Calculated properties

Crystal; Symmetry; System; Functional; Remark; Result
Rb2KCoH6; Fm-3m; (110) surface, 11.7 Å slab; LDA; -; calculated electronic band gap 0.9 eV
Ti2MoRu; P4/mmm; neutral C interstitial defect (C_{i}), 32-atom simulation cell; r2SCAN; -; density of states N(E) averaged over approximately E_F ± 0.4 eV 0.726 states/eV per atom
Ga4Al3As7; R3; -; HISS+SOC; -; "calculated largest gap near E_F 2.350 eV; calculated E_gap (HOMO-LUMO) 2.350 eV"
MnAl; Pm-3m; Hf substituting for Mn, 1 in 16; r2SCAN; -; substitution energy 0.7 eV
SrCu3Ge2; C2/m; (100) surface, 7.1 Å slab; BEEF-vdW; -; electron work function 3.9 eV
Zr2RuGa3; P6_3/mmc; -; PET-OMat-S (machine-learned potential); -; "C44 94.99 GPa; polycrystalline Poisson's ratio ν (Hill average) 0.265; polycrystalline P-wave velocity 5.398 km/s; polycrystalline transverse sound velocity 3.053 km/s; Θ_D (elastic) 393.4 K"
Sn3GeS4Se4; -; sheet; HSE06; -; EA 5.2 eV
MgPbSSe; P-6m2; (11-20) surface, 6.0 Å slab; SCAN+rVV10; -; calculated electronic band gap 0.8 eV
B2 PdAl; Pm-3m; V substituting for Al, 1 in 16; PBEsol; doubtful; substitution energy 1.8 eV
CaPd2GeSi; P4/nmm; neutral missing Pd atom (v_{Pd}) (5-fold site), 30-atom simulation cell; HSE06; -; density of states N(E) averaged over approximately E_F ± 0.4 eV 0.376 states/eV per atom
V2FePt6; P-62m; -; r2SCAN; "not the ground state; doubtful"; "density of states N(E) averaged over approximately E_F ± 0.4 eV 0.733 states/eV per atom; spin polarization P close to the Fermi level -8.26 %; maximum local spin moment 3.197 μB"
Li2AgI3; Cmc21; -; optB88-vdW; -; "polycrystalline P-wave velocity 2.387 km/s; polycrystalline transverse sound velocity 0.939 km/s; Θ_D (elastic) 97.57 K"